First-principles data

Carbon on the oxygen site in α-Al2O3 (charge +2, atom: Al with 5 O at 1.78 to 2.01 Å and 1 C at 2.06 Å, 2.0 Å from the defect) was studied in HSE06 ΔSCF on r2SCAN geometries (remark: such values missed their lab check, which had only other elements), where its ΔBE(Al 2p) vs. defect-free bulk equals 0.76 eV.

Within PBEsol ΔSCF on r2SCAN geometries, Ga on Al's site next to a vacancy of N in wurtzite AlN (space group P63mc) (charge +1, atom: Al with 3 N at 1.86 to 1.87 Å, 2.0 Å from the defect) (remark: such values missed their lab check, which had only other elements) is found to have a ΔBE(Al 2p) vs. defect-free bulk of 0.79 eV.